| formula | case | functional | remark | activation barrier (from the adsorbed state) [eV] | transition-state energy (relative to the separated reactants) [eV] | reverse barrier (from the adsorbed products) [eV] | overall barrier (largest rise from any state to a later one, desorption included) [eV] |
|---|---|---|---|---|---|---|---|
| (101) surface of α-cristobalite SiO2 with 4.9 fluorine atoms per square nanometer | etch step (*O)SiF3 + HF(g) → *OH + SiF4(g) (HF breaking the last Si-O back bond; once the site has reacted with 2 HF), simulation box with 1.63 nm² in-plane area | HSE06-D3(BJ)//r2SCAN+rVV10 with a ωB97M-V cluster correction | r2SCAN+rVV10 missed its lab check on barriers | 1.32 | 0.98 | 1.41 | 1.32 |